First-principles data

Q: What does DD-RSH-CAM give for zirconium-site antimony in polar orthorhombic ZrO2?
A: The shortest Sb–O bond length, q = +1 is 1.94 Å, the Sb displacement from the ideal lattice site, charge state +1 is 0.22 Å, the shortest Sb–O bond length, q = -1 is 2.03 Å and the Sb displacement from the ideal lattice site, charge state -1 is 0.22 Å.

Q: What does r2SCAN+rVV10//rev-vdW-DF2 give for adsorbed Mo(PF3)5 on Si-terminated tetragonal MoSi2(112) (remark: the same calculation in rev-vdW-DF2 missed its lab check)?
A: The formation energy w.r.t. Mo(s) + HF(g) + PH3(g) + H2(g) is -11.53 eV.

Task: estimate the r2SCAN+rVV10 result for a free-standing (011) slab of polar orthorhombic (Pca21) Hf0.5Zr0.5O2 with 4 cation layers (adsorbate-free, polar along c, Hf and Zr ordered in alternate layers) (remark: not checked against measurements; it may have no barrier to the lower form; only metastable).
Answer: mean QTAIM charge of the cations in cation plane 1 from the surface at the positive end of the polarization 2.57 e, mean QTAIM charge of the cations in cation plane 2 from the surface at the positive end of the polarization 2.64 e, mean QTAIM charge of the cations in cation plane 3 from the surface at the positive end of the polarization 2.64 e and mean QTAIM charge of the cations in cation plane 4 from the surface at the positive end of the polarization 2.61 e

Q: What does PBEsol on r2SCAN+rVV10 geometries give for a parallel-plate capacitor of wurtzite-type Al0.67Sc0.33N(0001) with both Al(111) plates grounded (8 cation planes thick, ordered alloy with zigzag chains of the rarer cation, fcc Al strained to fit the film, abrupt single-domain model, with 2/3 N added for each outermost cation at its top interface, at the top electrode) (remark: the same calculation in r2SCAN+rVV10 missed its lab check; an electrode reconstructed; includes any change in the interface's bonding)?
A: The switching-induced shift of the electron injection barrier (P away from minus toward the electrode) is -0.01 eV.

Task: estimate the r2SCAN+rVV10 result for one Mo atom on freestanding single-layer h-BN with an isolated N monovacancy (saddle-point geometry for through-sheet diffusion).
Answer: z coordinate relative to the sheet's mid-plane 0.64 Å, atoms-in-molecules (AIM) charge on Mo 0.84 e, site-projected moment of Mo (Hirshfeld scheme) 1.19 Bohr magnetons, net magnetic moment (spin) 1 Bohr magnetons, nearest-neighbour Mo–B distance 1.92 Å and nearest-neighbour Mo–N distance 1.97 Å

Task: estimate the r2SCAN + T-matrix and Boltzmann transport result for silicon-site ruthenium in 4H-SiC (4H, hex. Si lattice site, uncharged, 1E+20 defects/cc) (remark: this method missed its lab check).
Answer: average phonon-defect scattering rate at 2 THz due to force-constant changes only 0.062 ns⁻¹, average phonon-defect scattering rate at 3 THz due to force-constant changes only 0.34 ns⁻¹, average phonon-defect scattering rate at 4 THz due to force-constant changes only 1.3 ns⁻¹, average phonon-defect scattering rate at 6 THz due to force-constant changes only 18 ns⁻¹, average phonon-defect scattering rate at 8 THz due to force-constant changes only 130 ns⁻¹ and average phonon-defect scattering rate at 12 THz due to force-constant changes only 56 ns⁻¹

Q: What does r2SCAN+rVV10//rev-vdW-DF2 give for the surface reaction Al(C2H5)(ads) + H(ads) → Al(ads) + C2H6(ads) on Al-terminated Al3Ta(110) (remark: the same calculation in rev-vdW-DF2 missed its lab check; a lower minimum lies just before the saddle)?
A: The ETS − EIS, with the reactants adsorbed separately as the initial state is 1.35 eV.

Task: estimate the r²SCAN result for Si at the Σ11 (113)[1-10] symmetric tilt grain boundary in bcc Mo (substituting for Mo, 3.04 solute atoms per nm²).
Answer: d_min(Si-Mo) 2.49 Å, q_Bader(Si solute) -0.62 e and Δδn (normal expansion, relative to clean GB) -0.18 Å

Q: What does HSE06 ΔSCF give for an In atom (bonded to 6 O at 2.11 to 2.26 Å; 2.5 Å from the defect's centre; 6.5 Å into the amorphous InGaZnO4 from the interface) at an O vacancy with added H (charge +3; 6.3 Å into the amorphous InGaZnO4 from the interface) in a stack of SiO2 on InGaZnO4 (both amorphous) (remark: atoms' shifts narrowly missed their lab check; one small model of the interface; includes a wider rearrangement of the stack; atoms move off their sites; the passivant doesn't stay bonded at the defect)?
A: The XPS binding-energy shift of In 3d from the same atom's defect-free value is 0.89 eV.

Q: What does B3LYP-D4/C-PCM with no outer waters give for aqueous [Au(C5H7O2)(H2O)3]²⁺ (square planar, singlet, ligand bound by 1 C; ligand, in any protonation state: acetylacetonate) (remark: a structure keeps a stray imaginary mode)?
A: The bond length r(O-H) at the H bearing the most positive charge is 0.978 Å, the ZPE correction is 495.5 kJ/mol and the ligancy of Au is 4.

Q: What does BEEF-vdW on rev-vdW-DF2 geometries give for an ordered monolayer of the alkene C6H12 (Si-H* + R-CH=CH2 → Si-CH2CH2R*, R = butyl) on H–Si(111) (one H on each surface Si) (3.13 molecules per square nanometre, with 2 in the computational cell) (remark: not checked against measurements)?
A: The ΔE_rxn per molecule (vs uncoated surface + gas, negative if favourable) is -1.44 eV.

Q: What does ωB97X-D3(BJ) give for gaseous InCl2(OtBu)⁺ (doublet, cation of: (tert-butoxo)dichloroindium) (remark: the ion is at best metastable)?
A: The ZPVE is 3.444 eV.